Calculated properties

HSE06 on r2SCAN+rVV10 geometries run on wurtzite AlN with Yb on 16.7% of the cation sites, stress-free, one quasi-random Al40Yb8N48 cell (remark: this method missed its lab check; 4f levels left out) finished: calculated band gap (counting any defect levels) = 4.9 eV
r2SCAN+rVV10 run on indium-doped wurtzite AlN, 16.7% of cation sites, column-ordered along the c direction, variable-cell relaxation to zero stress, Al40In8N48 supercell (remark: the same calculation in HSE06 missed its lab check) finished: calculated band gap (counting any defect levels) = 3.5 eV
HSE06 on r2SCAN+rVV10 geometries run on ZrO2:Sr (Pca2₁, 3.12% cation-site substitution, 1.56% of O sites vacant for charge balance), (001) epitaxial film, +3% biaxial strain, alloy modeled by one Zr31SrO63 SQS, polarization reversal of 32 formula units along the lowest path found without constraints finished: calculated band gap (at the transition state) = 5.0 eV
HSE06 on r2SCAN+rVV10 geometries run on lanthanum-doped wurtzite AlN, 8.33% of cation sites, column-ordered along the c direction, no applied stress, Al44La4N48 supercell, polarization reversed uniformly by way of the layered hexagonal phase finished: calculated band gap (at the transition state) = 3.2 eV
HSE06 on r2SCAN+rVV10 geometries run on 8 ML WSe2 in the AbA BcB CaC AbA BcB CaC AbA BcB stacking arrangement, registry given bottom first, anions in caps (remark: not checked against measurements) finished: calculated band gap = 1.5 eV
DFT-PBEsol run on polar orthorhombic (Pca21) Hf0.5Zr0.5O2 with La on 12.5% of the cation sites and Nb on 12.5% of the cation sites, relaxed lattice parameters and positions (zero stress), one Hf12Zr12La4Nb4O64 SQS, no configurational averaging (remark: not checked against measurements) finished: calculated band gap (counting any defect levels) = 3.0 eV
DFT (LDA) run on anatase-phase TiO2 with 2 Ti replaced by La and 2 O replaced by Cl in a cell of 8 formula units, most stable of the configurations tested, unstressed P-1 structure (remark: not checked against measurements; the anatase cell is probably only metastable; the anatase cell is partly reconstructed) finished: calculated band gap = 2.8 eV
HSE06 on r2SCAN+rVV10 geometries run on antipolar orthorhombic (Pbca) HfO2 with Zr on 50% of the cation sites, with the dopants filling adjacent cation planes in turn, normal to the polar phase's c axis, variable-cell relaxation to zero stress, Hf16Zr16O64 supercell finished: calculated band gap (counting any defect levels) = 5.6 eV
DFT-PBEsol run on monoclinic (P21/c) Hf0.5Zr0.5O2 with Ga on 6.25% of the cation sites and compensating vacancies on 1.56% of the O sites, clamped to the polar phase's (001) plane at +3% biaxial strain, in its own lowest orientation, one quasi-random Hf15Zr15Ga2O63 cell (remark: not checked against measurements) finished: calculated band gap (counting any defect levels) = 3.7 eV
HSE06 on r2SCAN+rVV10 geometries run on Ce-doped polar orthorhombic HfO2 (Pca2₁) with Ce on 6.25% of cation sites, (001) growth plane, -3% biaxial strain, disorder represented by a single quasi-random Hf30Ce2O64 supercell (remark: not checked against measurements) finished: calculated band gap (counting any defect levels) = 4.2 eV
DD-PBE0 on r2SCAN+rVV10 geometries run on In-doped anatase TiO2 with 2 In on the Ti sublattice and 2 Li at interstitial sites per 8 f.u., minimum-energy configuration among those examined, symmetry P1, at zero applied stress (remark: not checked against measurements) finished: calculated band gap = 3.9 eV
DFT (LDA) run on ZrO2:Sr (tetragonal P42/nmc, 6.25 cat.% Sr, compensating V_O at 3.12% of O sites, dopants sequentially filling adjacent cation planes ⊥ polar-phase c axis), variable-cell relaxation to zero stress, Zr30Sr2O62 supercell (remark: not checked against measurements; the tetragonal cell is distorted, and is tetragonal only on average) finished: calculated band gap (counting any defect levels) = 3.7 eV